{"compound": "Zn₄SeS₃", "space_group": "P-43m", "system": "tungsten at an interstitial site, ordered phase of the alloy", "method": "DFT-r2SCAN", "distance from the W atom to its nearest neighbour, S (charge +3) [Å]": 2.60, "distance from the W atom to its nearest neighbour, S (charge +2) [Å]": 2.64, "distance from the W atom to its nearest neighbour, Zn (charge +1) [Å]": 2.60, "distance from the W atom to its nearest neighbour, S (charge 0) [Å]": 2.38, "distance from the W atom to its nearest neighbour, S (charge -1) [Å]": 2.44}